Calculated properties

an adlayer of EtCp on Ni/Si-terminated NiSi(111) (1.16 nm² cell) was studied in optB88-vdW//rev-vdW-DF2 (remark: not checked against measurements; a forced packing, past saturation), where its mean formation energy per adsorbate (5.2 per nm², against CH4(g) and H2(g)) equals 6.66 eV.

Within r²SCAN-D4//ωB97X-D3(BJ), the gas-phase dissociation FeCpH → FeCp + H (remark: not checked against measurements; a ground state's spin is unsure) is found to have a bond dissociation energy at 0 K of 3.09 eV.

The reaction Si-O + H2O → Si-OH + H-O of one molecule with one Si-O bond in vitreous HfSiO<sub>4</sub> (at one 1.61 Å bond picked as typical, with the attacked Si bonded to 4 O, and the leaving O to 1 Si and 2 Hf at angles of 96° and 159° to the bond, in the product) was studied in r²SCAN+rVV10 (remark: a learned potential made the glass; other bonds change too; the attacked bond doesn't fully break), where its distance from the attacked Si to the leaving O equals 1.70 Å, its distance from the attacked Si to the molecule's O equals 1.99 Å, its distance from the molecule's O to the transferred H equals 3.23 Å and its distance from the leaving O to the transferred H equals 0.98 Å.

Within r2SCAN, an H atom (of a hydroxyl; nearest O at 0.964 and 3.01 Å; its O has Ga at 1.88 Å (which has 3 O), In at 2.21 Å (6 O)) at an O vacancy holding two H (charge +2; as one H on metal and a hydroxyl; the missing O was bonded to 1 In, 1 Ga and 1 Zn; nearest metals Ga at 1.8 Å, In at 2.1 Å, Zn at 2.6 Å, Ga at 3.1 Å and Zn at 3.8 Å) in low-density amorphous InGaZnO<sub>4</sub> (4.75 g/cm³) (remark: such values missed their lab check, which had only other elements; a learned potential made the glass) is found to have a quadrupole coupling C_Q of ²H of 0.306 MHz and a field-gradient asymmetry η of 0.08.